First-principles data

formula	system	theory	remark	segregation energy from a substitutional site in bulk Ir (negative if bound) [eV]
manganese at the coincidence-lattice interface of iridium (111) with the aluminum-terminated (0001) face of α-phase Al2O3	lowest-energy interstitial site, 1 solute per 0.77 nm², 3:1 surface-cell coincidence, twist 30°, Al2O3 strain -1.1% and -1.1%	r²SCAN	not checked against measurements; an idealized interface, with no sites tried inside the Al2O3; the cell's two interfaces act on each other across the thin layer	0.51